Calculated properties

Within r2SCAN, LaYGaGe (Amm2) is found to have a Ga-site Vzz of -5.65 ×10²¹ V/m², an asymmetry parameter η of the Ga EFG tensor of 0.81, a magnitude of e²qQ/h at the Ga site of 23.4 MHz, a highest NQR transition frequency for Ga of 12.9 MHz, a Ge-site Vzz of 4.91 ×10²¹ V/m² and an asymmetry parameter η of the Ge EFG tensor of 0.95.
Sb on Ge's site in Y4Ti3GeO14 (R-3m) (in the growth that favours it most) was studied in r2SCAN with HSE06 band edges, where its formation energy (charge +1, Fermi level at VBM) equals -3.19 eV and its formation energy (charge -1, Fermi level at VBM) equals 5.11 eV.
Holes in Sb4SiTe7 (P-3m1) was studied in r2SCAN with spin–orbit coupling (remark: The undoped crystal's own electrons and holes change the coefficient by 10 μV/K or more up to 10¹⁸ per cm³ at 300 K, up to 10¹⁹ at 600 K and up to 10²⁰ at 900 K, and the second set's often at heavier doping and lower temperature too. Those values hang on the gap, and on giving electrons and holes the same relaxation time. r2SCAN usually makes a gap too narrow. HSE06 gives these bands a gap of 0.08 eV), where its largest ratio of power factor to scattering time at room temperature equals 20 ×10¹⁰ W/(m K² s) and its largest ratio of power factor to scattering time at 600 K equals 34 ×10¹⁰ W/(m K² s).
tetragonal Sc₅Ni₂Pd (I4/mcm) was studied in r2SCAN, where its number of interstitial electrons per formula unit equals 0.10.